DFT results

formula; symmetry; case; functional; remark; result
rhombohedral ordered LiTa0.5Nb0.5O3; R3; O monovacancy (V_O), crystallographic site 9b, atomic coordinates (0.05, 0.34, 0.78); HSE; further charges may be stable; emission width at 300 K (hole capture at charge +1) 0.65 eV
tetragonal SnMgAg2S4; I-4; substitutional Sb on the Sn site (Sb_Sn); r2SCAN with HSE06 band edges; -; emission width at 300 K (hole capture at charge 0) 0.35 eV
LaPdSbO6; P312; Si on Sb's site; r2SCAN with HSE06 band edges; further charges may be stable; emission width at 300 K (electron capture at charge 0) 0.41 eV
orthorhombic CoSbS3; Pnma; Co monovacancy (V_Co); r2SCAN with HSE06 band edges; further charges may be stable; emission width at 300 K (electron capture at charge 0) 0.30 eV
HgGa4As4Se; R3m; F on Se's site; r2SCAN+rVV10 with HSE06 band edges; -; emission width at 300 K (electron capture at charge 0) 0.26 eV
hexagonal SnSrSi3O9; P-6c2; Sr monovacancy (V_Sr); r2SCAN with HSE06 band edges; further charges may be stable; emission width at 300 K (electron capture at charge -1) 0.83 eV
triclinic Mo2Sr5N7; P-1; N monovacancy (V_N), 2i site at (0.47, 0.35, 0.42); r2SCAN with HSE06 band edges; further charges may be stable; emission width at 300 K (hole capture at charge 0) 0.45 eV
Ba2CaTe3; P-3m1; interstitial Te; r2SCAN+rVV10 with HSE06 band edges; -; emission width at 300 K (electron capture at charge +1) 0.29 eV
La6WO12; R-3; Gd on La's site; r2SCAN with HSE06 band edges; further charges may be stable; emission width at 300 K (electron capture at charge +1) 0.69 eV
monoclinic DyTb2Cs3S6; C2/m; substitutional Mg on the Dy site (Mg_Dy); r2SCAN+rVV10 with HSE06 band edges; further charges may be stable; emission width at 300 K (electron capture at charge 0) 0.50 eV
monoclinic Ti2La2O7; -; native La interstitial (La_i); r2SCAN with HSE06 band edges; further charges may be stable; emission width at 300 K (hole capture at charge +2) 0.62 eV
K2NiF4-type Ca2SiO4; -; substitutional Fe on the Ca site (Fe_Ca); r2SCAN with HSE06 band edges; -; emission width at 300 K (electron capture at charge +1) 0.71 eV
orthorhombic Lu2BaO4; Pnma; substitutional Ce on the Lu site (Ce_Lu), 4c site (0.07, 0.25, 0.39); r2SCAN with HSE06 band edges; further charges may be stable; emission width at 300 K (hole capture at charge 0) 0.62 eV
tetragonal ordered Mg0.5Zn0.5Te; I-42d; Zn-on-Te antisite defect (Zn_Te); r2SCAN+rVV10 with HSE06 band edges; -; emission width at 300 K (electron capture at charge +1) 0.43 eV
cubic ordered Ga0.875Al0.125P; F-43m; native P interstitial (P_i); r2SCAN with HSE06 band edges; -; emission width at 300 K (hole capture at charge -1) 0.27 eV
YAl3N4; Cm; N vacancy, site 2a at 0.57 0 0.27; r2SCAN with HSE06 band edges; further charges may be stable; emission width at 300 K (electron capture at charge +2) 0.55 eV